When Si2H6(ads) → SiH3SiH2(ads) + H(ads) on Mo(110) at a Cl precoverage of 5.3 nm⁻² (1.12 nm² cell) is calculated with optB88-vdW//rev-vdW-DF2 (remark: the same calculation in rev-vdW-DF2 missed its lab check on clean surfaces' barriers; an adsorbate has partly split; it may split as it lands; the top lies below the separated reactants or products), the activation energy from the adsorbed reactant is 0.07 eV.
When SiH2OC(CH3)(CHC(CH3)(O))* → SiHOC(CH3)(CHC(CH3)(O))* + H* on Rh(211) is calculated with rev-vdW-DF2 (remark: this method missed its lab check), the activation energy from the adsorbed reactant is 0.01 eV.
We ran rev-vdW-DF2 on the dissociation of adsorbed CO2 into adsorbed CO and O on O-precovered Ru(0001) (5.9 O atoms per nm²) (1.02 nm² cell) (remark: this method missed its lab check on clean surfaces' barriers; the barrier may be too high, as the path starts above the reactants' lowest state) and found that its activation energy from the adsorbed reactant is 0.80 eV, its activation energy of the reverse reaction from the separately adsorbed products is 1.57 eV and its Ea,app (from the gas-phase reactant) is 0.48 eV.
When SiF2CH3(ads) → SiFCH3(ads) + F(ads) on the Ir(111) surface is calculated with RPBE//rev-vdW-DF2, the activation energy from the adsorbed reactant is 1.55 eV.